Calculated properties

Task: estimate the PBEsol result for monoclinic Zn6SeTe5 (space group No. 8).
Answer: lowest optical phonon at the zone centre (negative if imaginary) 42.03 cm⁻¹

Q: What does PBE give for trigonal ZrTaN2 (space group No. 164)?
A: The formation energy is -1.10 eV/atom.

Q: What does PBEsol give for pre-perovskite lead titanate (space group No. 87) (+3% biaxial strain parallel to (001), zero out-of-plane strain)?
A: The calculated band gap is 2.24 eV.

Task: estimate the PBEsol result for cubic BaCaHf2O6 (space group No. 225).
Answer: calculated band gap 3.59 eV

Q: What does PBEsol give for trigonal InGa2P3 (space group No. 156)?
A: The density is 4.404 g/cm³, the mean distance to the nearest neighbour is 2.380 Å, the lattice constant a is 3.946 Å, the lattice constant c is 9.710 Å and the mean distance from the P site to its 4 nearest neighbours is 2.422 Å.

Q: What does PBEsol give for trigonal Sn4Ge9Si3 (space group No. 156) (+3% [0001] uniaxial strain, lateral dimensions fixed)?
A: The energy relative to the unstrained cell is 8.964 meV/atom and the uniaxial stress, positive in tension is 3.765 GPa.

Task: estimate the LDA result for hexagonal Cr3Co3Ir2 (space group No. 187) (under biaxial strain of -0.8% in the (0001) plane).
Answer: density of states within about 0.2 eV of the Fermi level 1.027 states/eV per atom, energy relative to the unstrained cell 3.107 meV/atom and mean in-plane stress, positive in tension -5.565 GPa

Q: What does HSE06@PBE give for monoclinic Mg2CdZnO4 (space group No. 6)?
A: The calculated band gap is 2.74 eV.

Task: estimate the LDA result for cubic Li2InSn (space group No. 225) (at p = 8 GPa).
Answer: density of states within about 0.2 eV of the Fermi level 0.240 states/eV per atom

Task: estimate the LDA result for a sheet of Bi2SeTe2.
Answer: electron affinity 4.69 eV

Q: What does PBEsol give for a sheet of germanium monosulfide (GeS) (+1.6% in-plane uniaxial strain perpendicular to the shortest lattice vector, other dimensions fixed)?
A: The mean electron effective mass is 0.19 m_e.

Q: What does PBE give for tetragonal IrCoSi4 (space group No. 123)?
A: The volume is 14.2 Å³/atom.